| Crystal | Space group | System | Functional | Einstein frequency along the stiffest axis (all other atoms fixed) [cm⁻¹] |
|---|---|---|---|---|
| 4H-SiC | P63mc | F on C's site next to Sc on Si's site, 4H polytype, charge +2, C1 symmetry, atom: the defect's F, with 2 Si and 1 Sc as neighbours | HSE06 at r2SCAN's lattice | 417 |